Nb1 P1 (space group I41md, No. 109) by time-dependent r2SCAN => main peak position of the TDDFT energy-loss function 21.8 eV
Hf3 Ir2 Mn1 (space group Cmmm, No. 65) by time-dependent r2SCAN => main peak position of the TDDFT energy-loss function 22.3 eV